{"formula": "PtRh2Ru", "sg": "I-4m2", "case": "neutral antisite Pt on the Ru sublattice, 32-atom host supercell", "xc": "DFT-HSE06", "average DOS within approximately ±0.4 eV of the Fermi level [states/eV per atom]": 0.907}
{"formula": "CrTaB4 (11-20)", "sg": "P6/mmm", "case": "9.2 Å thick film", "xc": "DFT-HSE06", "remark": "doubtful: it includes the strain energy of another functional's geometry", "specific surface energy [J/m²]": 3.4}